Simulation summary

CH3CH(CH3)OH(ads) → CH3CH(CH3)O(ads) + H(ads) on Me-amd-precovered (2.5 nm⁻²) Rh(111), 1.57 nm² cell, Me-amd: N,N'-dimethylacetamidinate by r²SCAN+rVV10//rev-vdW-DF2 (remark: the same calculation in rev-vdW-DF2 missed its lab check on clean surfaces' barriers; the slab's lower magnetic state isn't used) -> intrinsic activation energy of the surface step, from the adsorbed reactant 0.62 eV
decomposition of adsorbed Ir(CH2CHCH2)(CO)3 to adsorbed Ir(CO)3 and CH2CHCH2 over the iridium (211) surface with 2.2 preadsorbed CH2CHCH2 per square nanometer, 1.82 nm² surface supercell by optB88-vdW//rev-vdW-DF2 (remark: the same calculation in rev-vdW-DF2 missed its lab check on clean surfaces' barriers; it may split as it lands; only an estimate, as no saddle converged) -> intrinsic activation energy of the surface step, from the adsorbed reactant 0.49 eV
reaction PtO(Cp)* → Pt(Cp)* + O* on Pt(111) by r²SCAN+rVV10//rev-vdW-DF2 (remark: the same calculation in rev-vdW-DF2 missed its lab check; an adsorbate's ring lies on the surface, and has nearly left its metal) -> intrinsic activation energy of the surface step, from the adsorbed reactant 0.42 eV
reaction MoO2(acac)2* → MoO2(acac)* + acac* on Mo(110) precovered with 4.6 H per nm², 1.75 nm² cell, acac: acetylacetonate by optB88-vdW//rev-vdW-DF2 (remark: the same calculation in rev-vdW-DF2 missed its lab check on clean surfaces' barriers; an adsorbed state may be short-lived; the barrier may be too high, as the path starts above the reactants' lowest state; only an estimate, as no saddle converged; further bonds break past the saddle) -> intrinsic activation energy of the surface step, from the adsorbed reactant 1.06 eV
the reaction Mo(N(CH3)2)* → Mo(CH3NCH2)* + H* on Mo/Si-terminated tetragonal MoSi2(110) by optB88-vdW//rev-vdW-DF2 (remark: the same calculation in rev-vdW-DF2 missed its lab check; the barrier may be too low, as DFT didn't follow the whole path) -> intrinsic activation energy of the surface step, from the adsorbed reactant 0.66 eV
reaction Co(tmeda)(C2H5)Cl* → Co(tmeda)(C2H4)Cl* + H* on Co(0001), tmeda: tetramethylethylenediamine by r²SCAN+rVV10//rev-vdW-DF2 (remark: the same calculation in rev-vdW-DF2 missed its lab check; the barrier may be far too high, as the path may not begin at the reactant's lowest pose; further bonds break past the saddle) -> intrinsic activation energy of the surface step, from the adsorbed reactant 1.81 eV
surface reaction SiI3CH3* → CH3* + SiI3* on C54 TiSi2(131) (Si/Ti termination, a < b < c setting) by r²SCAN+rVV10//rev-vdW-DF2 (remark: the same calculation in rev-vdW-DF2 missed its lab check; an adsorbate has partly split; it probably has a faster way to split; only an estimate, as no saddle converged) -> intrinsic activation energy of the surface step, from the adsorbed reactant 0.68 eV
the reaction CHNH* → CH* + NH* on Al-terminated Ni2Al3(10-11) by optB88-vdW//rev-vdW-DF2 (remark: the same calculation in rev-vdW-DF2 missed its lab check) -> intrinsic activation energy of the surface step, from the adsorbed reactant 1.33 eV
reaction Ni(dmap)2* → Ni(CH3N(CH3)CH2C(CH3)O)(dmap)* + H* on Ni/Si-terminated NiSi(111) precovered with 1.3 dmap per nm², 1.54 nm² cell, dmap: 1-dimethylamino-2-propoxide by r²SCAN+rVV10//rev-vdW-DF2 (remark: the same calculation in rev-vdW-DF2 missed its lab check on clean surfaces' barriers; the barrier may be far too high, as the path may not begin at the reactant's lowest pose) -> intrinsic activation energy of the surface step, from the adsorbed reactant 2.21 eV, transition-state energy referenced to the vapour-phase reactant -2.29 eV
ScSi(010) surface reaction cyclo[C(CH3)(SiI)CHCHCHCH](ad) → cyclo[C(CH3)(Si)CHCHCHCH](ad) + I(ad) (Sc/Si-terminated, axis convention c < a < b) by optB88-vdW//rev-vdW-DF2 (remark: the same calculation in rev-vdW-DF2 missed its lab check) -> intrinsic activation energy of the surface step, from the adsorbed reactant 0.02 eV
reaction Ru(CH2CHCHCH2)(PhEt)* → Ru(cyclo[C(CHCH3)CHCHCHCHCH])(CH2CHCHCH2)* + H* on Ru(0001) precovered with 7.5 O per nm², 1.59 nm² cell, PhEt: ethylbenzene by r²SCAN+rVV10//rev-vdW-DF2 (remark: the same calculation in rev-vdW-DF2 missed its lab check on clean surfaces' barriers; an adsorbate's ring lies on the surface, and has nearly left its metal; an adsorbed state may be short-lived) -> intrinsic activation energy of the surface step, from the adsorbed reactant 0.34 eV
reaction Cu(hfac)(cod)* → Cu(CF3C(O)CC(CF3)O)(cod)* + H* on Al/Cu-terminated η2-CuAl(001) (axes b < c < a), cod: 1,5-cyclooctadiene, hfac: hexafluoroacetylacetonate by RPBE//rev-vdW-DF2 (remark: an adsorbed state has a lower form, perhaps behind a barrier; it probably has a faster way to split) -> intrinsic activation energy of the surface step, from the adsorbed reactant 2.79 eV
Al(CH3)2Cl* → Al(CH3)Cl* + CH3* step on a mixed Al/Ni-terminated NiAl(110) slab carrying 7.5 co-adsorbed Cl per nm², 0.94 nm² surface supercell by RPBE//rev-vdW-DF2 (remark: the layer rearranges into a higher form than its reference, and a lower one may exist; an adsorbed state may be short-lived; only an estimate, as no saddle converged; the reactant is unbound in this method, so this means little) -> intrinsic activation energy of the surface step, from the adsorbed reactant 0.86 eV
AlCl3* → AlCl2* + Cl* on Al-terminated θ-CuAl2(001) with 6.8 I/nm² preadsorbed, 1.46 nm² surface supercell by rev-vdW-DF2 (remark: this method missed its lab check on clean surfaces' barriers; the surface itself rearranges; the saddle has no imaginary mode on a rigid slab; the layer rearranges into a higher form than its reference, and a lower one may exist) -> intrinsic activation energy of the surface step, from the adsorbed reactant 1.00 eV
reaction Ti(CH3CH(CH3)O)(CH3C(CH3)O)* → Ti(CH3CH(CH3)O)* + CH3C(CH3)O* on Si/Ti-terminated Ti5Si3(0001) by rev-vdW-DF2 (remark: this method missed its lab check; the program warned about an electronic state; the saddle has no imaginary mode on a rigid slab) -> intrinsic activation energy of the surface step, from the adsorbed reactant 0.50 eV
SiHCl2–H bond-breaking step SiH2Cl2* → SiHCl2* + H* on Si-terminated TaSi2(10-12) with 7.9 CH3O nm⁻² preadsorbed, 1.53 nm² surface supercell by optB88-vdW//rev-vdW-DF2 (remark: the same calculation in rev-vdW-DF2 missed its lab check on clean surfaces' barriers; the surface itself rearranges; the layer rearranges into a lower form than its reference; an adsorbed state may be short-lived; it may split as it lands; the layer has a lower arrangement that the search missed; counts from the reactant's rearranged layer; the top may be too high, as its layer is in a higher form than the reactant's; the search may have missed a lower arrangement of the layer; may include a further rebuilding of the surface; the barrier may be too low, as DFT didn't follow the whole path) -> intrinsic activation energy of the surface step, from the adsorbed reactant 0.75 eV
surface reaction HfHNF_ads → HfHF_ads + N_ads on HfN(100) terminated by both Hf and N atoms by rev-vdW-DF2 (remark: this method missed its lab check) -> intrinsic activation energy of the surface step, from the adsorbed reactant 3.11 eV
the reaction cyclo[C(CH3)CH2CH2CH2CH2]* → cyclo[C(CH3)CH2CH2CH2CH]* + H* on Al-terminated D023-ZrAl3(110) by RPBE//rev-vdW-DF2 -> intrinsic activation energy of the surface step, from the adsorbed reactant 1.13 eV
reaction Hf(Cp)* → Hf* + (Cp)* on Si-terminated HfSi(210) (axes b < c < a) by optB88-vdW//rev-vdW-DF2 (remark: the same calculation in rev-vdW-DF2 missed its lab check; a much lower path may exist) -> intrinsic activation energy of the surface step, from the adsorbed reactant 1.99 eV
reaction Ru(tmm)(CO)3* → Ru(CO)3* + tmm* on Al-terminated RuAl(100) precovered with 3.1 CH3CH(CH2)CH3 per nm², 1.61 nm² cell, tmm: trimethylenemethane by r²SCAN+rVV10//rev-vdW-DF2 (remark: the same calculation in rev-vdW-DF2 missed its lab check on clean surfaces' barriers; only an estimate, as no saddle converged) -> intrinsic activation energy of the surface step, from the adsorbed reactant 3.16 eV, transition-state energy referenced to the vapour-phase reactant 2.07 eV
WBr(ad) → W(ad) + Br(ad) on the Si-terminated tetragonal WSi2(112) slab pre-dosed with 14.5 Si per nm², 1.24 nm² surface supercell by RPBE//rev-vdW-DF2 (remark: the surface itself rearranges; the layer rearranges into a lower form than its reference; the barrier may be too high, as the path starts above the reactants' lowest state; the search may have missed a lower arrangement of the layer) -> intrinsic activation energy of the surface step, from the adsorbed reactant 0.74 eV
reaction SiH3N(CH3)2* → N(CH3)2* + SiH3* on Ni-terminated δ-Ni2Si(100) (axes b < a < c) precovered with 2.9 CH2CHCH2 per nm², 1.05 nm² surface supercell by r²SCAN+rVV10//rev-vdW-DF2 (remark: the same calculation in rev-vdW-DF2 missed its lab check on clean surfaces' barriers; the layer rearranges into a higher form than its reference, and a lower one may exist; it may split as it lands; the barrier may be too high, as the path starts above the reactants' lowest state) -> intrinsic activation energy of the surface step, from the adsorbed reactant 0.97 eV
reaction Co(iPr-amd)2* → Co(iPr-amd)* + iPr-amd* on Si-terminated CoSi2(111) precovered with 4.0 I per nm², 1.49 nm² cell, iPr-amd: N,N'-diisopropylacetamidinate by r²SCAN+rVV10//rev-vdW-DF2 (remark: the same calculation in rev-vdW-DF2 missed its lab check on clean surfaces' barriers; a lower path may have been missed; may be bound too weakly, as this method favours another spin) -> intrinsic activation energy of the surface step, from the adsorbed reactant 1.05 eV